r2SCAN meta-GGA predicts that a pair made of interstitial F and the Si vacancy (F_i–V_Si) in 4H-silicon carbide (quasi-cubic Si site, spin moment 1 μB in charge state -2 and 0 μB in charge state -3) (remark: such values missed their lab check) has a PL band width W(0 K) for hole capture by the -3 state of 0.28 eV. r2SCAN meta-GGA predicts that an H atom (neighbours Zn at 1.66 Å (which has 3 O), Zn at 1.69 Å (3 O); nearest O at 2.78 and 2.81 Å) at an O vacancy holding one H (charge 0; as H on metal; the missing O was bonded to 1 In and 3 Zn; nearest metals Zn at 1.9 Å, Zn at 2.1 Å, Zn at 2.3 Å, In at 2.5 Å and Ga at 3.7 Å) in a-InGaZnO4 obtained at a quenching rate of 270 K ps⁻¹ (remark: not checked against measurements; a learned potential made the glass; the structure isn't a minimum in HSE06; this form is never the stable one in HSE06) has an isotropic ¹H HFCC of 27.8 MHz, a principal value of A(¹H) with the smallest magnitude of 24.7 MHz, a second-strongest principal hyperfine coupling to the hydrogen-1 nucleus of 25.1 MHz and a ¹H HFCC (largest-magnitude principal component) of 33.6 MHz.